Simulation summary

The (11-20) face of KLiMnCl6 (P312) (12.5 Å film) was studied in r2SCAN (remark: doubtful: the cell's symmetry or starting geometry may have kept it from a lower structure), where its E_vac − E_VBM equals 7.24 eV.